We ran r2SCAN+rVV10 on Sr2Pt2Bi (C2/c, No. 15) and found that its theoretical Eg^SOC is 0.00 eV.
When Pt2O3 (Cmmm, No. 65) is calculated with HSE06 hybrid DFT, the theoretical Eg^SOC is 0.00 eV.
When Ba3Pb5 (Cmcm) is calculated with r2SCAN meta-GGA, the theoretical Eg^SOC is 0.00 eV.
We ran r2SCAN meta-GGA on MnRh3Pt (P21/m, No. 11) and found that its theoretical Eg^SOC is 0.00 eV.
We ran r2SCAN meta-GGA on HfZrMnSi2 (C2/m, No. 12) and found that its theoretical Eg^SOC is 0.00 eV.
We ran r2SCAN meta-GGA on Ir3ZnB2 (Pmma, No. 51) and found that its theoretical Eg^SOC is 0.00 eV.
When HfTaN (P3m1, No. 156) is calculated with HSE06 hybrid DFT, the theoretical Eg^SOC is 0.00 eV.
When YIrZn (Cmcm, No. 63) is calculated with r2SCAN meta-GGA, the theoretical Eg^SOC is 0.00 eV.
When Ba2Au3In4Bi (P-4m2) is calculated with r2SCAN meta-GGA, the theoretical Eg^SOC is 0.00 eV.
When Ta3CS3 (P21/m, No. 11) is calculated with r2SCAN meta-GGA, the theoretical Eg^SOC is 0.00 eV.
When SrCuNpSe4 (P21/m, No. 11) is calculated with r2SCAN meta-GGA, the theoretical Eg^SOC is 0.00 eV.
We ran r2SCAN meta-GGA on Cm2Tl3Pb3 (Pmmm) and found that its theoretical Eg^SOC is 0.00 eV.
We ran HSE06 hybrid DFT on Pt5GaBi (P4/mmm) and found that its theoretical Eg^SOC is 0.00 eV.
We ran r2SCAN meta-GGA on Ag2FeSn3Se8 (R-3m, No. 166) and found that its theoretical Eg^SOC is 0.00 eV.
We ran HSE06 hybrid DFT on Cs4CaSn3Br12 (Im-3m) and found that its theoretical Eg^SOC is 1.62 eV.
We ran r2SCAN meta-GGA on HfAlB4 (P6/mmm, No. 191) and found that its theoretical Eg^SOC is 0.00 eV.